First-principles data

PBE0-D3(BJ)//ωB97X-D3(BJ) run on gaseous ZnEt(NH2), name: amido(ethyl)zinc (remark: not checked against measurements) finished: VIE = 8.69 eV, adiabatic ionisation potential (AIP) = 8.48 eV
r2SCAN-D4//ωB97X-D3(BJ) run on gaseous AlMe2(vinyl), name: dimethyl(vinyl)aluminium (remark: not checked against measurements) finished: VIE = 9.30 eV, adiabatic ionisation potential (AIP) = 8.58 eV
B2GP-PLYP-D3(BJ)//ωB97X-D3(BJ) run on gaseous Ni(EtCp)H, name: (ethylcyclopentadienyl)hydridonickel (remark: not checked against measurements) finished: VIE = 8.28 eV, first VDE of the corresponding monoanion = 2.15 eV
B2GP-PLYP-D3(BJ)//ωB97X-D3(BJ) run on gaseous borazine finished: VIE = 10.29 eV, adiabatic ionisation potential (AIP) = 9.92 eV
ωB97M-V//ωB97X-D3(BJ) run on gaseous AlOF, name: fluorooxoaluminium (remark: not checked against measurements) finished: VIE = 10.45 eV, adiabatic ionisation potential (AIP) = 10.20 eV, vertical electron affinity = 1.08 eV, adiabatic electron affinity (AEA) = 1.53 eV, first VDE of the corresponding monoanion = 2.24 eV
ωB97M-V//ωB97X-D3(BJ) run on gaseous PMe2(NEt2), name: (diethylamino)dimethylphosphine (remark: not checked against measurements) finished: VIE = 7.97 eV, adiabatic ionisation potential (AIP) = 7.04 eV
ωB97M-V//ωB97X-D3(BJ) run on gaseous [MgF2]2, name: magnesium difluoride dimer (remark: probably too low, as the hole spreads too widely) finished: VIE = 13.08 eV
PBE0-D3(BJ)//ωB97X-D3(BJ) run on gaseous RuCpCl, name: chloro(cyclopentadienyl)ruthenium (remark: not checked against measurements) finished: VIE = 7.78 eV, adiabatic ionisation potential (AIP) = 7.63 eV, vertical electron affinity = 0.52 eV
r2SCAN-D4//ωB97X-D3(BJ) run on gaseous CF3CHFCHF2, name: 1,1,1,2,3,3-hexafluoropropane (remark: this method's mean absolute error is over its lab check's limit) finished: VIE = 12.10 eV
PBE0-D3(BJ)//ωB97X-D3(BJ) run on gaseous Sb2, name: diantimony (remark: not checked against measurements) finished: VIE = 8.48 eV, adiabatic ionisation potential (AIP) = 8.29 eV, vertical electron affinity = 1.24 eV, adiabatic electron affinity (AEA) = 1.42 eV, first VDE of the corresponding monoanion = 1.39 eV
B2GP-PLYP-D3(BJ)//ωB97X-D3(BJ) run on gaseous WCp(CO)2, name: dicarbonyl(cyclopentadienyl)tungsten (remark: not checked against measurements; a ground state's spin is unsure) finished: VIE = 7.13 eV, vertical electron affinity = 1.61 eV, adiabatic electron affinity (AEA) = 1.82 eV, first VDE of the corresponding monoanion = 1.97 eV
PBE0-D3(BJ)//ωB97X-D3(BJ) run on gaseous SeH(CF3), name: hydrido(trifluoromethyl)selenium finished: VIE = 10.14 eV